DFT results

According to harmonic transition-state theory on rev-vdW-DF2, CH$_{3}$CHCH$_{3}$(ads) → CH$_{3}$CCH$_{3}$(ads) + H(ads) on Al-terminated γ-TiAl(110) (remark: this method missed its lab check on barriers) has a log10 of the forward rate coefficient in s⁻¹ at 200 °C of 2.8, a log10 of the forward rate coefficient in s⁻¹ at 300 °C of 4.6, a log10 of the forward rate coefficient in s⁻¹ at 400 °C of 5.9 and a log10 of the reverse rate coefficient in s⁻¹ per surface site at 300 °C, for unit coverages of the reacting species of 5.2.

At the DLPNO-CCSD(T)/CBS//B3LYP-D4 plus ωB97M-V/SMD solvation level, the transformation of HF plus Ge(OH)$_{2}$(SiH$_{3}$)$_{2}$ into GeF(OH)$_{2}$(SiH$_{3}$) plus SiH$_{4}$ under aqueous conditions (purely implicit solvation in pure water, undissociated molecules at 1 M) (remark: checked against only a few measurements; the continuum hydrates HF too weakly) shows a Gibbs free energy change for the reaction at 25 °C of -65.0 kJ mol⁻¹.

At the r²SCAN+rVV10 level, Ta(NtBu)(NEt2)3 adsorbed on amorphous HfO2 with 6.7 OH per nm² (coverage 0.42 per nm², intact) (remark: not checked against measurements; one small patch, and a learned potential made the glass; at best metastable, as a reacted form is lower in r2SCAN+rVV10) shows an adsorption energy (negative if bound) of -1.52 eV.

At the r²SCAN+rVV10 level, the removal of one surface atom as RuCl4(g) on Ru(0001) slab, initially bare, with Cl surface coverage of 7.9 atoms per square nanometre (0.76 nm² surface cell) (remark: not checked against measurements; an upper bound) shows a minimum removal energy over the sites sampled, any ligands coming from the surface of 8.84 eV.

At the B3LYP-D4/C-PCM level, Ge–Si bond oxidation by aqueous H$_{2}$O$_{2}$/NH$_{3}$ in the Ge(SiH$_{3}$)(OH)$_{2}$-SiH$_{3}$ cluster model of SiGe (extra explicit H2O: 3, etchant: 1 M and preassociated, oxidation: multistep) (remark: this method missed its lab check; ωB97M-V's barriers for Ge and SiGe are far above those from measured etch rates) shows a Gibbs free energy increase at 25 °C between the two points that define the ωB97M-V barrier of 49.2 kJ mol⁻¹.

At the r²SCAN+rVV10 level, the band of the O-H stretch of hydrogen-bonded OH bonded to Si (3 modes per cell) at the reacting site before the step O-H* + SiMe3(NMe2) → O-SiMe3* + HNMe2 on 4H-SiC(0001), with one OH on each top Si atom (1.0 nm² cell) (remark: an idealized termination) shows a mean internuclear distance r of the bonds taking part in the stretch of 0.971 angstrom, an interatomic force constant along the bond axis, from the Cartesian Hessian of 45.4 eV/Å² and a length of the H···O hydrogen bond of 2.14 angstrom.

According to RPBE//r²SCAN+rVV10, the reaction Te (adatom) + As (top layer) → Te (top layer) + As (adatom) (an adatom's exchange into the top layer) on clean InAs(110) surface (1.57 nm² surface cell) (remark: not checked against measurements) has an E$_{rxn}$ of 0.27 eV and a ΔE$_{r}$ to the product at the lowest-energy site found of 0.21 eV.

At the r²SCAN-D4/SMD//B3LYP-D4 level, the aqueous cleavage of the Si-N bond of Si(OH)2-NH in the ring Si(OH)2NH(SiH2NH)3 (a cluster model of silicon nitride) by HF2⁻ (3 further explicit waters, etchant at 1 mol/L, associative path) (remark: this method missed its lab check; the change with temperature is unreliable; ωB97M-V's Si-N barriers are far below those from measured etch rates) shows a base-10 logarithm of the per-bond Eyring rate in s⁻¹ at 80 °C and an etchant concentration of 1 mol L⁻¹ of 5.2.